With DFT (LDA), we obtain for MoN2Ti (space group P-3m1) a density of states within about 0.4 eV of the Fermi level of 0.362 states/eV per atom.

Calculations on CoNi3Si2 (space group Pmc21) with SCAN yield a density of states within about 0.4 eV of the Fermi level of 0.485 states/eV per atom.

Calculations on Co7Ge6Hf4 (space group Im-3m) ((110)-plane biaxial strain: -1.5%) with DFT-PBE yield a density of states within about 0.4 eV of the Fermi level of 0.464 states/eV per atom and an energy relative to the unstrained cell of 8.097 meV/atom.

With DFT-PBEsol, we obtain for GeNiPt (space group Pm) a density of states within about 0.4 eV of the Fermi level of 0.296 states/eV per atom.